Compound, Space group, Case, Functional, Remark, Result, lab value
cubic InCuGe, "F4̄3m, No. 216", -, PBEsol, -, density of states within about 0.2 eV of the Fermi level 0.266 states/eV per atom; mean Fermi velocity 9.210 10⁵ m/s; shear modulus (Hill average) 2.37 GPa; Young's modulus (Hill average) 7.03 GPa; elastic constant C11 72.72 GPa; elastic constant C12 69.99 GPa, -
hexagonal SnAg₅, "P6̄2m, No. 189", -, PBEsol, -, volume 17.6 Å³/atom, -
Cs2AuAlH6, Cm, on the lattice of Cs2AuGaH6, PET-OMat-S (machine-learned potential), doubtful: it relaxed to a cell whose proportions differ from the given one's by over 8%, lowest optical phonon at the zone centre (negative if imaginary) 30.78 cm⁻¹, -
orthorhombic Rh₂Re, "Cmcm, No. 63", -2% biaxial strain in the (010) plane, PBEsol, -, volume 13.4 Å³/atom, -
rhombohedral Zn₂Be₂MgSe₅, "R3m, No. 160", -, PET-OMAD-S (machine-learned potential), -, shear modulus (Hill average) 27.47 GPa; Young's modulus (Hill average) 71.95 GPa; elastic constant C11 104.2 GPa; elastic constant C12 41.68 GPa; elastic constant C13 36.83 GPa; elastic constant C33 129.9 GPa, -
chalcopyrite CuBSe₂, -, +3% uniaxial strain along [110], MS-PBEl, -, calculated smallest direct gap 1.542 eV, -
cubic AlAuHf, "F4̄3m, No. 216", -, DD-r2SCANH, -, calculated smallest direct gap 1.175 eV, -
trigonal PbAgCsF₆, "P312, No. 149", -, r2SCAN, without LO-TO splitting, highest zone-center phonon 490 cm-1, -
orthorhombic Cu₂SiS₃, "Cmc2₁, No. 36", -, SCAN, doubtful: it includes the strain energy of another functional's geometry, formation energy -0.56 eV/atom, -
Sn2GeSi9, P3m1, "+2.4% uniaxial strain along [0001], other dimensions held", r2SCAN, -, lowest optical phonon at the zone centre (negative if imaginary) 42.75 cm⁻¹, -
monoclinic Ga₃AlBa₂Se₈, "Pm, No. 6", -, PET-OMat-S (machine-learned potential), -, volume 30.4 Å³/atom, -
rhombohedral ordered Ga₀.₂Al₀.₈Sb, "R3m, No. 160", -, HSE06, -, calculated band gap 1.35 eV, "Ga0.2Al0.8Sb (alloy, F-43m): band gap = 1.49 eV (300 K, cast ingot, p-type 8.6e17 to 2.8e18 cm-3, optical)"